DFT results

compound; space group; system; functional; remark; E_f [eV/atom]; measured
PbO2; No. 225; -; TM; doubtful: it includes the strain energy of another functional's geometry; -0.9; PbO2 (plattnerite, P42/mnm): formation enthalpy = -277.4 kJ/mol (298.15 K)
NbTiMoS6; No. 156; -; rVV10; -; -1.1; -
Ta6InBi; Pm-3; -; r2SCAN+rVV10; doubtful: it includes the strain energy of another functional's geometry; 0.1; -
CaBiSbB2O7; No. 146; -; HSE06; -; -2.1; -
CdIn2SiO6; R3; R3 order with 62% unlike pairs; r²SCAN; -; -2.0; -
Au3BiTe4; No. 139; -; PBEsol; -; 0.0; -
TaAs; Cmcm; -; SevenNet-0 (machine-learned potential); -; -0.5; -
Mn4GeC2As; No. 187; -; LDA; -; -0.1; -